[r2SCAN meta-GGA] MnUBa₂S₅O (space group I4mm) (remark: doubtful: the cell and its end members may not have kept one structure): energy of mixing from Ba2UMnO6 and Ba2UMnS6 in the Fm-3m structure = -8.334 meV/atom
[SOGGA] MnUBa₂S₂O₄ (space group I4/mmm) (remark: doubtful: the cell and its end members may not have kept one structure): energy of mixing from Ba2UMnO6 and Ba2UMnS6 in the Fm-3m structure = 59.55 meV/atom